Calculated properties

When PdAgSn2 (11-20) (space group P-3m1) (10.4 Å film) is calculated with GGA-PBEsol, the DOS within ~0.2 eV of E_F is 0.438 states/eV per atom.

We ran GGA-PBEsol on the (001) surface of Hf3TiIn (space group Cmcm) (4.4 Å film) and found that its DOS within ~0.2 eV of E_F is 1.216 states/eV per atom.

When Zr2VFe3 (10-10) (space group P6_3/mmc) (13.0 Å film) is calculated with r2SCAN meta-GGA (remark: doubtful), the DOS within ~0.2 eV of E_F is 0.958 states/eV per atom, the spin polarization ratio near the Fermi energy is -12.10 % and the maximum site-projected spin moment is 2.760 Bohr magnetons.

When Rh3Al4 (10-11) (space group R-3m) (10.7 Å film) is calculated with HSE06 hybrid DFT, the DOS within ~0.2 eV of E_F is 0.369 states/eV per atom.

When Ti3TaNb (space group C2/m) is calculated with GGA-PBEsol, the DOS within ~0.2 eV of E_F is 1.536 states/eV per atom, the G_VRH is 33.77 GPa, the Young's modulus (Voigt–Reuss–Hill average) is 93.74 GPa, the Poisson's ratio from the Hill-averaged bulk and shear moduli is 0.388, the polycrystalline longitudinal sound velocity is 4.749 km/s and the polycrystalline shear wave velocity is 2.032 km/s.

We ran DFT-LDA on a sheet of TaPtSe5 (space group Cmcm) (1 layer) (remark: doubtful) and found that its DOS within ~0.2 eV of E_F is 0.253 states/eV per atom.

When BaCu2Al (010) (space group Pmmn) (13.9 Å film) is calculated with HSE12 (remark: doubtful), the DOS within ~0.2 eV of E_F is 0.399 states/eV per atom.

We ran HSE06 hybrid DFT on the (100) surface of Ti2RuCoSi2 (space group Pmn21) (3.8 Å film) and found that its DOS within ~0.2 eV of E_F is 0.551 states/eV per atom.